Calculated properties

When the gas-phase ion-pair formation e⁻ + SnMeF3 → SnF3⁻ + CH3⁺ + e⁻ is calculated with B2GP-PLYP-D3(BJ)//ωB97X-D3(BJ) (remark: not checked against measurements), the thermochemical threshold energy at 0 K is 8.61 eV.
When the electron-induced heterolysis MnO(OH)<sub>2</sub> → MnO(OH)⁺ + OH⁻ in the gas phase is calculated with B2GP-PLYP-D3(BJ)//ωB97X-D3(BJ) (remark: not checked against measurements; spin-contaminated), the thermochemical threshold energy at 0 K is 10.58 eV.
When H-atom loss on electron ionization of gaseous SiHCl (products: SiCl⁺ + H + 2 e⁻) is calculated with PBE0-D3(BJ)//ωB97X-D3(BJ) (remark: not checked against measurements), the thermochemical threshold energy at 0 K is 10.39 eV.
When Cl⁻ formation from gaseous LaCl<sub>2</sub>(SH) by electron-induced ion-pair dissociation, leaving LaCl(SH)⁺ is calculated with r2SCAN-D4//ωB97X-D3(BJ) (remark: not checked against measurements), the thermochemical threshold energy at 0 K is 7.47 eV.
We ran B2GP-PLYP-D3(BJ)//ωB97X-D3(BJ) on the gas-phase dissociative ionization e⁻ + Hf(OMe)4(CO) → Hf(OMe)3(CO)⁺ + OCH3 + 2 e⁻ (remark: not checked against measurements) and found that its thermochemical threshold energy at 0 K is 9.98 eV.
When the gas-phase dissociative electron attachment e⁻ + GaH2(NHMe) → GaH2⁻ + NHMe is calculated with PBE0-D3(BJ)//ωB97X-D3(BJ) (remark: not checked against measurements), the thermochemical threshold energy at 0 K is 2.43 eV.
When the gas-phase dissociative electron attachment e⁻ + SiH2F(NsBu2) → SiH2(NsBu2)⁻ + F is calculated with B2GP-PLYP-D3(BJ)//ωB97X-D3(BJ) (remark: not checked against measurements), the thermochemical threshold energy at 0 K is 5.58 eV.
When the gas-phase dissociative ionization e⁻ + Zn(Me-amd)2 → Zn(Me-amd) + Me-amd⁺ (rearranged) + 2 e⁻ (Me-amd: N,N'-dimethylacetamidinato) is calculated with r2SCAN-D4//ωB97X-D3(BJ) (remark: not checked against measurements), the thermochemical threshold energy at 0 K is 11.75 eV.
We ran CCSD(T)//ωB97X-D3(BJ) on the gas-phase dissociative ionization e⁻ + mmp → CH3OCH2C(CH3)2 + O⁺ + 2 e⁻ (parent molecule: 1-methoxy-2-methyl-2-propoxyl radical) (remark: not checked against measurements) and found that its thermochemical threshold energy at 0 K is 17.44 eV.
When the gas-phase dissociative electron attachment e⁻ + SeH(SH) → SeH⁻ + SH is calculated with PBE0-D3(BJ)//ωB97X-D3(BJ) (remark: not checked against measurements), the thermochemical threshold energy at 0 K is 0.31 eV.
When the gas-phase dissociative electron attachment e⁻ + InMe2(OtBu) → InMe2 + OtBu⁻ is calculated with PBE0-D3(BJ)//ωB97X-D3(BJ) (remark: not checked against measurements), the thermochemical threshold energy at 0 K is 1.62 eV.
When the gas-phase dissociative ionization e⁻ + Mo(cod)(CO)2 → Mo(cod)(CO) + CO⁺ + 2 e⁻ (cod: 1,5-cyclooctadiene) is calculated with r2SCAN-D4//ωB97X-D3(BJ) (remark: not checked against measurements), the thermochemical threshold energy at 0 K is 15.98 eV.
We ran r2SCAN-D4//ωB97X-D3(BJ) on the gas-phase ion-pair formation e⁻ + Ir(Me-amd) → Ir⁻ + Me-amd⁺ (rearranged) + e⁻ (Me-amd: N,N'-dimethylacetamidinato) (remark: not checked against measurements) and found that its thermochemical threshold energy at 0 K is 9.69 eV.
We ran r2SCAN-D4//ωB97X-D3(BJ) on Cl-atom loss on electron ionization of gaseous ReOCl<sub>3</sub> (products: ReOCl<sub>2</sub>⁺ + Cl + 2 e⁻) (remark: not checked against measurements; a ground state's spin is unsure) and found that its thermochemical threshold energy at 0 K is 12.17 eV.
We ran r2SCAN-D4//ωB97X-D3(BJ) on the gas-phase dissociative electron attachment e⁻ + WPhF5 → WPhF4⁻ + F (remark: not checked against measurements) and found that its thermochemical threshold energy at 0 K is 2.50 eV.
When the gas-phase dissociative electron attachment e⁻ + Ru(EtCp)Et(CO) → Ru(EtCp)Et⁻ + CO is calculated with PBE0-D3(BJ)//ωB97X-D3(BJ) (remark: not checked against measurements), the thermochemical threshold energy at 0 K is 1.97 eV.